DFT results

formula	symmetry	system	theory	remark	result
amorphous SiO$_2$ surface bearing 4.1 OH groups per nm²	-	ZrCl4 adsorbed on a full inhibitor layer of (dimethylamino)trimethylsilane (bound by SiMe3(NMe2) + H* → SiC3H9* + C2H7N; 2.8 per nm²), slab cell with a surface area of 1.45 nm²	r²SCAN+rVV10	not checked against measurements; one patch of a glass that a learned potential made; the slab has a lower form	molecular adsorption energy (negative if bound) -0.56 eV
the 180° domain wall on (11-20) in wurtzite Al0.917Gd0.083N	-	the armchair inversion boundary, one random arrangement of 240 sites	PBEsol on r²SCAN+rVV10 geometries	not checked against measurements	wall energy 239 mJ/m²; mean barrier for the wall to move one step, held flat 252 mJ/m²
rutile (001) TiO$_2$/SiO$_2$ SL	-	1 and 3 cation planes in turn, stress-free, space group Cmmm, the ideal rutile cell's axes a ≤ b	PBEsol on r²SCAN+rVV10 geometries	not checked against measurements	mean Born effective charge of Ti along a 5.17 e; mean Born effective charge of Ti along b 5.17 e; mean Born effective charge of Ti along c 6.06 e; mean Born effective charge of Si along a 4.08 e; mean Born effective charge of Si along b 4.08 e; mean Born effective charge of Si along c 4.45 e
otherwise H-covered 4H-SiC(000-1) with bilayer steps	-	reaction SiHCl(g) → SiHCl* (addition to dangling bonds; the Si atom bridges the two sites) at an atom of a step's edge and the lower terrace's nearest (bare Si and bare C), 2.62 nm² cell	HSE06-D3(BJ)//r²SCAN+rVV10	not checked against measurements	reaction energy (from the separated reactants to the product) -5.35 eV
a single Mo adatom on Mo(211)	-	-	transition-state theory on RPBE with r²SCAN+rVV10's prefactor	the same calculation in r2SCAN+rVV10 missed its lab check on barriers	rate per path of hopping in the second easiest direction (25 °C) 9.3e-24 s⁻¹; rate per path of hopping in the second easiest direction (100 °C) 1.1e-16 s⁻¹; rate per path of hopping in the second easiest direction (250 °C) 1.4e-08 s⁻¹; rate per path of hopping in the second easiest direction (400 °C) 0.00042 s⁻¹
the aqueous oxidation of the Si-Ge bond of SiH3-GeH3 (a cluster model of SiGe) by H2O2	-	3 further explicit waters, etchant at 1 mol/L, multistep oxidation	PBE0-D3(BJ)/SMD//B3LYP-D4	this method missed its lab check; in ωB97M-V/SMD it lies below a neighboring minimum, so is no barrier from that side	Gibbs energy of the first transition state relative to the separated reactants (Si-O forms and 2 H transfers, 25 °C) 93.0 kJ/mol
gas-phase reaction [B(NCO)3]2 → 2 B(NCO)3	-	-	CCSD(T)//PBE0-D3(BJ)	not checked against measurements; the dimer is a loose pair	dissociation enthalpy at 298 K 19.6 kJ/mol
cubic indium(III) oxide	-	Rh-for-In substitution, substitutional site 8a, coordination number 6 with O ligands, mean bond length at the site 2.18 Å	r2SCAN	-	distance from the Rh atom to its nearest neighbour, O (charge 0) 2.07 Å; displacement of the Rh atom from the lattice site (charge 0) 0.00 Å
slab model of the orthorhombic Pca21 HfO$_2$ (111) surface (free-standing, 3 cation layers)	-	c as polar axis, F⁻ bound to the positive polar surface and F on O sites of the negative one, areal density 1 per 45 Å² each	r²SCAN+rVV10	not checked against measurements	mean bond length of O bound to 4 cations (at the polarization's negative face) 2.17 Å; mean Bader charge of O bound to 4 cations (at the polarization's negative face) -1.33 e
amorphous indium zinc oxide with an atomic In:Zn ratio of 1:5	-	In atom (bonded to 5 O at 2.12 to 2.24 Å), quenched structure 1, no defects	r2SCAN	such values missed their lab check, which had only other elements; a learned potential made the glass	quadrupole coupling C_Q of ¹¹⁵In -154 MHz; field-gradient asymmetry η 0.22
cyclo[CH$_2$CH$_2$CH$_2$CH$_2$CH$_2$CH]* on Ru(10$\bar{1}$5)	-	-	rev-vdW-DF2	this method missed its lab check	formation energy (against CH4(g) and H2(g)) 3.28 eV
CaTiO$_3$ perovskite	-	coherently strained (110) film, biaxial ε$_∥$ = 0%, P$\bar{1}$ symmetry	HSE06 on r²SCAN+rVV10 geometries	not checked against measurements	theoretical band gap 3.93 eV
H loss from adsorbed cyclopentadienyl to give cyclo[CCHCHCHCH]* and H* on Ir(111)	-	-	harmonic transition-state theory on rev-vdW-DF2	this method missed its lab check on barriers	log10 of the forward rate constant in s⁻¹ (200 °C) 2.8; log10 of the forward rate constant in s⁻¹ (300 °C) 4.7; log10 of the forward rate constant in s⁻¹ (400 °C) 6.0; log10 of the backward rate constant in s⁻¹ (300 °C, per site at unit coverages) 8.6
the gas-phase reaction ZrF4(NCMe) → ZrF4 + MeCN	-	NCMe: acetonitrile	ωB97M-V//PBE0-D3(BJ)	not checked against measurements	bond dissociation enthalpy at 298 K 71.1 kJ/mol; Gibbs energy of reaction at 298 K and 1 bar 34 kJ/mol; Gibbs energy of reaction at 500 K and 1 bar 5 kJ/mol; Gibbs energy of reaction at 700 K and 1 bar -22 kJ/mol
a-SiN:H ([H] = 20 at.%, cell composition Si$_{44}$N$_{62}$H$_{26}$)	-	reaction Si-H + CH3OH → Si-OCH3 + H2 of one molecule with one Si-H bond, cleavage of one 1.47 Å bond chosen for a low-lying transition state, between an attacked Si bonded to 1 H and 3 N and a leaving H bonded to 1 Si	transition-state theory on r²SCAN+rVV10	not checked against measurements; the glass is a bond-switching model; no tunnelling or back reaction	log10 of the prefactor in s⁻¹ (including the zero-point term, 25 °C) 14.2; log10 of the rate constant in s⁻¹ (once the molecule is beside the bond, 400 °C) -1.4; log10 of the rate per bond in s⁻¹ (in equilibrium with the gas at 1 bar, 400 °C) -2.5; log10 of the prefactor in s⁻¹ (including the zero-point term, 400 °C) 12.9; log10 of the rate constant in s⁻¹ (once the molecule is beside the bond, 900 °C) 4.4; log10 of the rate per bond in s⁻¹ (in equilibrium with the gas at 1 bar, 900 °C) 0.8
amorphous In-Ga-Zn-O (In:Ga:Zn = 1:2:1)	-	Ga atom (bonded to 5 O; 2.43 Å from the defect) at interstitial H (charge +1; as a hydroxyl; nearest metals Ga at 2.4 Å, Ga at 2.4 Å, Zn at 2.4 Å, Ga at 2.7 Å and Zn at 2.8 Å)	r2SCAN	not checked against measurements; a learned potential made the glass; without the cell's charged background, about 0.2 eV higher per unit of positive charge; with the core hole its sign may differ	initial-state Ga 1s binding-energy shift (relative to its element's mean in the defect-free film) 0.10 eV; initial-state Ga 1s binding-energy shift (relative to the same atom without the defect) 0.29 eV
ruthenium aluminide	Pm$\bar{3}$m, No. 221	W-for-Al substitution	RPBE on r²SCAN geometries	not checked against measurements	solution energy (against bulk W and bulk Al) 0.31 eV
gaseous Pt(CH2CHCH2)2	-	-	ωB97M-V//PBE0-D3(BJ)	-	ground-state spin multiplicity 1
titanium disilicide	Cmcm, No. 63	free-standing [001] NW (diameter 0.55 nm), modeled as a periodic Ti$_2$Si$_4$ cell of 6 atoms	r2SCAN	not checked against measurements; magnetic here, unlike the bulk, perhaps spuriously	excess energy over the bulk crystal (0 K) 1.112 eV/atom; excess energy per nominal surface area (0 K) 1.73 J/m²
EtI adsorbed on amorphous Si2N2O with 1.7 NH2, 3.4 OH and 3.4 NH per nm²	-	coverage 0.85 per nm², intact	RPBE-D3//r²SCAN+rVV10	not checked against measurements; one small patch, and a learned potential made the glass; the surface is metastable, as it has a lower form	adsorption energy (negative if bound) -0.55 eV
zinc-blende GaAs	F-43m	C on Ga's site, with the pure elements as reservoirs	rev-vdW-DF2 with HSE06 band edges	not checked against measurements	formation energy with Fermi level in mid gap 4.24 eV; most stable charge with Fermi level in mid gap 1 e
the gas-phase reaction GaEt3(NH3) → GaEt3 + NH3	-	-	CCSD(T)//PBE0-D3(BJ)	-	bond dissociation enthalpy at 298 K 68.7 kJ/mol
a regular Zn-O bond near the interface of amorphous Al2O3 on amorphous In3GaZn2O8	-	0.6 Å into the amorphous In3GaZn2O8 from interface 2, total charge 0, reaction: Zn-O + H2 → Zn-H + H-O	HISS	one path at one site in one model; may include a change elsewhere in the stack; the reactants have a lower arrangement; not checked against measurements	energy of the initial state relative to the neutral site alone and H2 in the gas 1.65 eV
wurtzite aluminum nitride	P6$_3$mc, No. 186	complex of a H interstitial and an Al vacancy, charge 0, spin 1, about Cs symmetry, nucleus: Al with 4 N at 1.87 to 1.89 Å, 1.87 Å from the atom with the most spin, mean of 2 alike, the lower in isotropic coupling's size of 2 such	PBEsol on HSE06 geometries	-	quadrupole coupling eQVzz/h of ²⁷Al 2.48 MHz; net spin on the atom (in its Voronoi cell) 0.000 electrons
amorphous InGaZnO4 of low density (5.24 g/cm³)	-	In atom (neighbours O at 2.13, 2.15, 2.15, 2.21 and 2.37 Å; nearest metal Ga at 3.00 Å; 5.47 Å from the defect) at an O vacancy holding one H (charge 0; as H on metal; the missing O was bonded to 2 Ga and 1 Zn; nearest metals Ga at 1.7 Å, Ga at 1.8 Å, Zn at 3.1 Å, Zn at 3.4 Å and In at 3.8 Å)	LAK on r²SCAN geometries	a learned potential made the glass; this form is never the stable one in HSE06	net s spin on the atom (in its PAW sphere) 0.001 electrons; net p spin on the atom (in its PAW sphere) 0.000 electrons; net d spin on the atom (in its PAW sphere) 0.000 electrons
a stack of amorphous Al2O3 between W(110) electrodes	-	interface 1	LAK	one small model of the interface; the same calculation in HSE06 failed its lab check	electron barrier from the Fermi level to the oxide's CBM 1.20 eV
the gas-phase reaction B(NEtMe)3 → B(NEtMe)2 + NEtMe	-	-	ωB97M-V//PBE0-D3(BJ)	not checked against measurements	bond dissociation enthalpy at 298 K 460.7 kJ/mol; Gibbs energy of reaction at 298 K and 1 bar 394 kJ/mol; Gibbs energy of reaction at 500 K and 1 bar 348 kJ/mol; Gibbs energy of reaction at 700 K and 1 bar 303 kJ/mol
the reaction cyclo[C(CHCH2)CHCHCHCH]* → cyclo[C(CHCH)CHCHCHCH]* + H* on Ni(111)	-	-	harmonic transition-state theory on RPBE//rev-vdW-DF2	-	log10 of the forward rate constant in s⁻¹ (200 °C) 6.6; log10 of the forward rate constant in s⁻¹ (300 °C) 7.7; log10 of the forward rate constant in s⁻¹ (400 °C) 8.5; log10 of the backward rate constant in s⁻¹ (300 °C, per site at unit coverages) 7.8
gas-phase DEA channel B(SiCl$_3$)Cl$_2$ + e⁻ → BCl$_2$ + SiCl$_3$⁻	-	-	B2GP-PLYP-D3(BJ)//ωB97X-D3(BJ)	not checked against measurements	thermochemical threshold energy at 0 K 0.86 eV
Si vacancy in the terminating Si layer of C40 VSi$_2$(10$\bar{1}$1)	-	surface atoms displaced to the lowest-energy structure found in the as-cut cell	PBEsol	not checked against measurements; uses lower magnetic states in which it wasn't relaxed; this form of the face wouldn't be stable in equilibrium	effective formation energy (against the bulk, stoichiometric crystal at 300 °C) 0.34 eV
the gas-phase dissociative electron attachment e⁻ + Ru(MeCp)H → RuH⁻ + MeCp	-	-	ωB97M-V//ωB97X-D3(BJ)	not checked against measurements; spin-contaminated	thermochemical threshold energy at 0 K 3.06 eV
H-terminated Si(111) with one H per top-layer Si atom	-	etch step (*Si)3SiF + H2O2(g) → (*Si)2SiF(OH) + *Si(OH) (H2O2 breaking the Si-Si back bond), A = 1.15 nm² per surface cell	r²SCAN+rVV10	-	zero-point correction to the reaction energy (from the separated reactants to the product) 0.08 eV